With r2SCAN meta-GGA, we obtain for trigonal V10Ge7 (P-31m) a lattice constant a of 7.358 Å and a lattice constant c of 5.015 Å. Calculations on a neutral Rh vacancy defect (Vac_{Rh}) in cubic RhTa3 (Pm-3n) (32-atom cell, Rh-rich) with GGA-PBEsol yield a formation energy of 5.21 eV.